Simulation summary

Q: What does RPBE + transition-state theory with r²SCAN vibrations give for CoSi [P213] (0.2 at.% excess Co) (remark: the same calculation in r2SCAN missed its lab check on diffusion in compounds; a lower path may exist)?
A: The -d ln D/d(1/k_BT) at 300 °C, D being the net-transport (not tracer) diffusivity of Co is 1.84 eV, the log₁₀(D / cm² s⁻¹) for net Co transport at 100 °C (non-tracer) is -30.3, the log₁₀(D / cm² s⁻¹) for net Co transport at 300 °C (non-tracer) is -21.6 and the log₁₀(D / cm² s⁻¹) for net Co transport at 400 °C (non-tracer) is -19.2.